Sr8CoMn2N8 [C2/m]
functional: DFT-r2SCAN
formation energy: -0.9 eV per atom

rock-salt PbTe [Fm-3m]
functional: r2SCAN+rVV10
formation energy: -0.5 eV per atom
experiment: formation enthalpy = -70.3 kJ/mol, or -0.364 eV/atom

ZrNb2Al [P4/mmm, no. 123]
functional: DFT-r2SCAN
formation energy: -0.2 eV per atom

SrMg4Pd2 [P42/mnm, no. 136]
functional: DFT-r2SCAN
formation energy: -0.5 eV per atom

Rb4Ag3NpBr12 [Im-3m]
functional: r2SCAN+U
formation energy: -1.4 eV per atom

CaLaNi4Ge4 [P4/mmm]
functional: DFT-r2SCAN
formation energy: -0.6 eV per atom

TiFeGe [I4/mmm]
functional: DFT-r2SCAN
formation energy: -0.5 eV per atom

Mg2Au3Zn5 [Cmc21]
functional: DFT-r2SCAN
formation energy: -0.3 eV per atom

Sc4RuGa3 [Pmm2]
functional: DFT-r2SCAN
formation energy: -0.6 eV per atom

Sc4Zn2Ga5 [P2/m, no. 10]
functional: DFT-r2SCAN
formation energy: -0.5 eV per atom

ordered Rb0.2K0.8I [I4/mmm, no. 139]
functional: r2SCAN+rVV10
formation energy: -1.7 eV per atom

Ti3TaMn [C2/m, no. 12]
functional: DFT-r2SCAN
formation energy: 0.0 eV per atom

MnNi6Al [P4/mmm]
functional: DFT-r2SCAN
formation energy: -0.3 eV per atom

Na3Ag3CuF8 [C2/m, no. 12]
functional: DFT-r2SCAN
formation energy: -2.0 eV per atom

NaTl3V2Cl9 [C2/m, no. 12]
functional: r2SCAN+U+rVV10
formation energy: -1.5 eV per atom

BaPdThSe3 [Cmcm, no. 63]
functional: r2SCAN+rVV10
formation energy: -1.9 eV per atom

Ti2V2Al [I4/mmm, no. 139]
functional: DFT-r2SCAN
formation energy: -0.2 eV per atom

Sr2Au [Pnnm, no. 58]
functional: DFT-r2SCAN
formation energy: -0.6 eV per atom

La6YGa2 [C2/m, no. 12]
functional: DFT-r2SCAN
formation energy: -0.3 eV per atom

Fr2Ag2HfSe4 [C222, no. 21]
functional: r2SCAN+rVV10
formation energy: -1.1 eV per atom

Pt6Cu2B [Fm-3m, no. 225]
functional: DFT-r2SCAN
formation energy: -0.2 eV per atom

Ti6RhSe2 [P-62m, no. 189]
functional: DFT-r2SCAN
formation energy: -0.8 eV per atom

Cs3Ag2MnCl8 [P-3m1, no. 164]
functional: r2SCAN+U+rVV10
formation energy: -1.5 eV per atom

NaCuCrCl6 [C2]
functional: r2SCAN+U
formation energy: -1.3 eV per atom